1. Ga3Sn5F19 (I4cm): r²SCAN + spin-orbit coupling valence spin splitting 0.00 meV, conduction spin splitting 6 meV
2. NaNpOsO₆ (P3̄1c, No. 163): r²SCAN energy of formation -2.09 eV per atom
3. CaRhF₆ (R3̄, No. 148): r²SCAN energy above hull 0.0 meV/atom, cohesive energy 4.27 eV/atom, density 3.67 g/cm³
4. V2Mo3Ru (I41/amd): r²SCAN interband ε2 (3 eV) 28, interband ε2 (5 eV) 14
5. SrPtGe (I4₁md, No. 109): r²SCAN unscreened plasma energy of free electrons 2.37 eV, lowest plasmon 12.93 eV, plasmonic quality −ε1/ε2 at 633 nm 0.39, sunlight absorbed by an opaque piece 47 %, daylight through a 10 nm film 42 %, width of hyperbolic range 0.00 eV
6. YPdAs (P63mc): r²SCAN theoretical band gap 0.00 eV
7. CaRh3O6 (P21/m): r²SCAN hole mass (along b) 12 m_e, hole mass (at 4° from a) 19 m_e, hole mass (at 4° from the normal to the ab plane) 28 m_e
8. BiSnSe (P3m1, No. 156): r²SCAN+rVV10 shifted to the HSE06 gap refractive index at long wavelengths 5.98, electronic permittivity 35.8, refractive index at 589 nm 5.29, birefringence at long wavelengths 0.371, birefringence at 589 nm 0.248, onset of direct absorption at 1 per μm 0.42 eV
9. ScTi₂AuN (P4/mmm, No. 123): r²SCAN field gradient Vzz (Sc) -4.96 ×10²¹ V/m², field gradient's asymmetry (Sc) 0.05, quadrupole coupling size (Sc) 26.4 MHz, highest NQR line (Sc) 5.65 MHz, field gradient Vzz (Ti) -8.90 ×10²¹ V/m², field gradient's asymmetry (Ti) 0.26
10. Ge₈Se₇S (P1̄, No. 2): GW (G0W0@r²SCAN) theoretical band gap 1.60 eV
11. Cs₅Sb₂Br₂ (Cmce, No. 64): r²SCAN+rVV10 net moment 0.00 μB per atom
12. Sc2Fe5SnB2 (P4/mbm): r²SCAN nearest neighbours (Fe–B) 2.14 Å, nearest neighbours (Sc–B) 2.60 Å, nearest neighbours (Fe–Sn) 2.73 Å